PET-OMAD-S+D3(BJ) (machine-learned potential) predicts that ZnSb2Te [R3m] (remark: without LO-TO splitting) has a highest zone-center phonon of 207 cm⁻¹.